First-principles data

| Compound | Symmetry | Method | Electronic density of states at the Fermi level N(E$_F$) [per eV per atom] |
|---|---|---|---|
| half-doped lanthanum strontium manganite (SrLaMn2O6) | I-42m | r2SCAN+U | 0.11 |
| LiEu$_2$Pd$_4$Si$_3$ | P$\bar{4}$m2, No. 115 | DFT (r2SCAN) | 0.74 |
| Mg2Pd2Au | Cmc21 | DFT (r2SCAN) | 0.26 |
| NbNi$_{15}$Sb$_4$ | P4/mmm, No. 123 | DFT (r2SCAN) | 0.71 |